Computed values

Formula  Symmetry  Functional  Calculated band gap [eV]
KAgPS3  C2/m  HSE06  2.55